[r²SCAN] Ir2NiFe (space group #12): heat of formation = -0.1 eV/atom
[r²SCAN+rVV10] PuSc2Tl3Se6 (space group #12): heat of formation = -1.4 eV/atom
[r²SCAN] ZnAuCaSr (space group #38): heat of formation = -0.5 eV/atom
[r²SCAN] CuTlO (space group #119): heat of formation = -0.6 eV/atom
[r²SCAN] alpha-V5As3: heat of formation = -0.5 eV/atom
[r²SCAN] Zn3Mg3As4 (space group #8): heat of formation = -0.5 eV/atom
[r²SCAN] Ra3Co(CN)3 (space group P63/m): heat of formation = -0.6 eV/atom
[r²SCAN+U] Ba2PuO5 (space group C2/c): heat of formation = -3.0 eV/atom
[r²SCAN+rVV10] C19H24N4O3 (space group P1): heat of formation = -0.2 eV/atom
[r²SCAN] Pr2OSe2 (space group #14): heat of formation = -2.7 eV/atom
[r²SCAN+rVV10] PtTe5 (space group #12): heat of formation = -0.1 eV/atom
[r²SCAN+rVV10] La4AsTe2Se (space group P2/m): heat of formation = -2.0 eV/atom
[r²SCAN] GaCu2CaF8 (space group #12): heat of formation = -2.6 eV/atom
[r²SCAN] Sc8Y (space group #139): heat of formation = 0.1 eV/atom
[r²SCAN] La4IrAu2 (space group C2/m): heat of formation = -0.8 eV/atom
[r²SCAN] In3Pt (space group #62): heat of formation = -0.4 eV/atom
[r²SCAN+rVV10] K4Ag3Br10 (space group I4/mmm): heat of formation = -1.1 eV/atom
[r²SCAN+U] VRbFr2F6 (space group #166): heat of formation = -3.1 eV/atom
[r²SCAN] GaPd9Sb2 (space group #123): heat of formation = -0.4 eV/atom
[r²SCAN] Sc5Si4 (space group #62): heat of formation = -0.8 eV/atom
[r²SCAN+U] Ba2Ce(CO3)3F (space group P21/m): heat of formation = -2.7 eV/atom
[r²SCAN+rVV10] Tl6SCl4 (space group #128): heat of formation = -1.0 eV/atom [measured: Tl6SCl4 (phase not stated): formation enthalpy -928.1 kJ/mol (298 K, EMF)]
[r²SCAN] Pt3Ca2Si (space group #194): heat of formation = -1.0 eV/atom
[r²SCAN+rVV10] NbPdNiTe3 (space group #11): heat of formation = -0.5 eV/atom